Calculated properties

rev-vdW-DF2 predicts that an ordered monolayer of the thiol C6H5F9S (R-SH → RS* + ½ H2, R = 1H,1H,2H,2H-perfluorohexyl) on bare W(110) (2.36 molecules per nm², 1 per cell) (remark: this kind of calculation missed its lab check; such tilts were far too large) has a chain tilt angle from the surface normal of 66 °.